According to r2SCAN meta-GGA, the Zr3Nb/amorphous HfO2 interface (remark: a learned potential made the glass) has a vacuum WF of the gate electrode with the dielectric removed of 3.455 eV and a work per unit area to separate the interface without relaxation of 3.519 J/m^2.

At the r2SCAN meta-GGA level, the largely disordered La3Y/amorphous ZrO2 interface, with 7 interfacial O atoms per nm² (remark: a learned potential made the glass) shows a vacuum WF of the gate electrode with the dielectric removed of 2.730 eV.

At the r2SCAN meta-GGA level, the largely disordered Zr3Ni/amorphous HfO2 interface, with 2 interfacial O atoms per nm² (remark: a learned potential made the glass) shows a vacuum WF of the gate electrode with the dielectric removed of 3.476 eV and a work per unit area to separate the interface without relaxation of 3.838 J/m^2.

At the r2SCAN meta-GGA level, the crystalline Mo3Pb/amorphous HfO2 interface, with 4.5 interfacial O atoms per nm² (remark: a learned potential made the glass) shows a vacuum WF of the gate electrode with the dielectric removed of 4.588 eV and a work per unit area to separate the interface without relaxation of 2.055 J/m^2.

According to r2SCAN meta-GGA, the HfPt/amorphous ZrO2 interface (remark: a learned potential made the glass) has a vacuum WF of the gate electrode with the dielectric removed of 3.719 eV and a work per unit area to separate the interface without relaxation of 4.070 J/m^2.

According to r2SCAN meta-GGA, the crystalline Ta3HfC4/amorphous ZrO2 interface, with 7 interfacial O atoms per nm² (remark: a learned potential made the glass) has a vacuum WF of the gate electrode with the dielectric removed of 5.562 eV.

According to r2SCAN meta-GGA, the largely disordered PbTa/amorphous Al2O3 interface, with 4.5 interfacial O atoms per nm² (remark: a learned potential made the glass) has a vacuum WF of the gate electrode with the dielectric removed of 4.326 eV.

According to r2SCAN meta-GGA, the Re3In/amorphous ZrO2 interface (remark: a learned potential made the glass) has a vacuum WF of the gate electrode with the dielectric removed of 4.302 eV and a work per unit area to separate the interface without relaxation of 0.884 J/m^2.

At the r2SCAN meta-GGA level, the crystalline MoTaN2/amorphous HfSiO4 interface, with 7 interfacial O atoms per nm² (remark: a learned potential made the glass) shows a vacuum WF of the gate electrode with the dielectric removed of 6.033 eV.

At the r2SCAN meta-GGA level, the AlCa/amorphous HfO2 interface (remark: a learned potential made the glass) shows a vacuum WF of the gate electrode with the dielectric removed of 2.845 eV and a work per unit area to separate the interface without relaxation of 2.596 J/m^2.

According to r2SCAN meta-GGA, the Co3Zr/amorphous Al2O3 interface (remark: a learned potential made the glass) has a vacuum WF of the gate electrode with the dielectric removed of 3.563 eV and a work per unit area to separate the interface without relaxation of 2.511 J/m^2.

At the r2SCAN meta-GGA level, the largely disordered CdCu/amorphous HfO2 interface (remark: a learned potential made the glass) shows a vacuum WF of the gate electrode with the dielectric removed of 4.083 eV and a work per unit area to separate the interface without relaxation of 0.796 J/m^2.

At the r2SCAN meta-GGA level, the crystalline Nb3YC4/amorphous Al2O3 interface, with 2 interfacial O atoms per nm² (remark: a learned potential made the glass) shows a vacuum WF of the gate electrode with the dielectric removed of 4.320 eV and a work per unit area to separate the interface without relaxation of 2.888 J/m^2.

According to r2SCAN meta-GGA, RhW on amorphous HfO2 (remark: a learned potential made the glass) has a vacuum WF of the gate electrode with the dielectric removed of 4.473 eV and a work per unit area to separate the interface without relaxation of 2.470 J/m^2.

According to r2SCAN meta-GGA, the Sn3Ni/amorphous HfO2 interface (remark: a learned potential made the glass) has a vacuum WF of the gate electrode with the dielectric removed of 4.316 eV and a work per unit area to separate the interface without relaxation of 0.482 J/m^2.

According to r2SCAN meta-GGA, PbRu on amorphous HfO2 (remark: a learned potential made the glass) has a vacuum WF of the gate electrode with the dielectric removed of 3.911 eV and a work per unit area to separate the interface without relaxation of 0.319 J/m^2.

At the r2SCAN meta-GGA level, the LaZn/amorphous HfO2 interface (remark: a learned potential made the glass) shows a vacuum WF of the gate electrode with the dielectric removed of 2.678 eV and a work per unit area to separate the interface without relaxation of 2.856 J/m^2.

According to r2SCAN meta-GGA, the crystalline AlTa/amorphous ZrO2 interface (remark: a learned potential made the glass) has a vacuum WF of the gate electrode with the dielectric removed of 4.270 eV and a work per unit area to separate the interface without relaxation of 3.042 J/m^2.

At the r2SCAN meta-GGA level, the crystalline MoTi/amorphous Al2O3 interface (remark: a learned potential made the glass) shows a vacuum WF of the gate electrode with the dielectric removed of 4.385 eV and a work per unit area to separate the interface without relaxation of 3.597 J/m^2.

At the r2SCAN meta-GGA level, the crystalline MoNbN2/amorphous Al2O3 interface, with 2 interfacial O atoms per nm² (remark: a learned potential made the glass) shows a vacuum WF of the gate electrode with the dielectric removed of 5.050 eV and a work per unit area to separate the interface without relaxation of 2.978 J/m^2.

At the r2SCAN meta-GGA level, the Y3Ir/amorphous Al2O3 interface (remark: a learned potential made the glass) shows a vacuum WF of the gate electrode with the dielectric removed of 2.874 eV.

According to r2SCAN meta-GGA, the largely disordered NiTa/amorphous Al2O3 interface, with 2 interfacial O atoms per nm² (remark: a learned potential made the glass) has a vacuum WF of the gate electrode with the dielectric removed of 4.306 eV and a work per unit area to separate the interface without relaxation of 2.927 J/m^2.

At the r2SCAN meta-GGA level, the Be3Os/amorphous ZrO2 interface (remark: a learned potential made the glass) shows a vacuum WF of the gate electrode with the dielectric removed of 3.985 eV and a work per unit area to separate the interface without relaxation of 3.833 J/m^2.

According to r2SCAN meta-GGA, Bi3In on amorphous HfO2 (remark: a learned potential made the glass) has a vacuum WF of the gate electrode with the dielectric removed of 3.940 eV and a work per unit area to separate the interface without relaxation of 0.416 J/m^2.